The point defect Pt_Pd in PdNi3GeSi (space group P3m1, trigonal) (1/6 substitution) was studied in HSE06 hybrid DFT, where its mean density of states in a window of roughly ±0.4 eV centred on E_F equals 0.333 states/eV per atom.